Q: What does optB88-vdW//rev-vdW-DF2 give for the decomposition of chemisorbed or physisorbed AlHCl₂ to surface-bound AlCl₂ and H on Al/Sc-terminated Al₃Sc(111) (remark: the same calculation in rev-vdW-DF2 missed its lab check)?
A: The activation energy from the adsorbed reactant is 0.10 eV and the saddle-point energy with respect to the gaseous reactant is -1.63 eV.

Task: estimate the optB88-vdW//rev-vdW-DF2 result for the reaction Ru(CH3C(O)CC(CH3)O)(acac)* → Ru(acac)* + CH3C(O)CC(CH3)O* on Al-terminated RuAl(100) (acac: acetylacetonate) (remark: the same calculation in rev-vdW-DF2 missed its lab check; the barrier may be far too high, as the path may not begin at the reactant's lowest pose).
Answer: activation energy from the adsorbed reactant 2.56 eV

Q: What does RPBE//rev-vdW-DF2 give for the reaction Ru(dmbd)(CO)* → Ru(dmbd)* + CO* on Ru(10-11) (dmbd: 2,3-dimethylbutadiene)?
A: The activation energy from the adsorbed reactant is 0.13 eV.

Q: What does RPBE//rev-vdW-DF2 give for CH₃C(O)₂CHC(CH₂)O(a) → CH₃C(O)₂CC(CH₂)O(a) + H(a) on the Mo(111) facet?
A: The activation energy from the adsorbed reactant is 0.94 eV.

Q: What does r2SCAN+rVV10//rev-vdW-DF2 give for chlorine abstraction from adsorbed Al(N(CH₃)₂)3Cl by the aluminum/iridium-terminated (110) face of IrAl to leave Al(N(CH₃)₂)3 and Cl on the surface (remark: the same calculation in rev-vdW-DF2 missed its lab check)?
A: The activation energy from the adsorbed reactant is 1.01 eV.

Task: estimate the optB88-vdW//rev-vdW-DF2 result for the reaction Ni(CH2CHCH)(Cp)* → Ni(Cp)* + CH2CHCH* on Al/Ni-terminated NiAl(110) (remark: the same calculation in rev-vdW-DF2 missed its lab check).
Answer: activation energy from the adsorbed reactant 0.02 eV

Q: What does optB88-vdW//rev-vdW-DF2 give for the reaction CH3O* → CH3* + O* on Si-terminated NbSi2(10-12) (remark: the same calculation in rev-vdW-DF2 missed its lab check; a structure isn't fully relaxed; the surface itself rearranges)?
A: The activation energy from the adsorbed reactant is 1.27 eV.

Q: What does RPBE//rev-vdW-DF2 give for Ir(CH₂CHCH₂)(CH₂CHCH)* → Ir(CH₂CHCH₂)* + CH₂CHCH* on Si-terminated IrSi(011) (b < a < c) (remark: the barrier may be too low, as DFT didn't follow the whole path)?
A: The activation energy from the adsorbed reactant is 0.28 eV.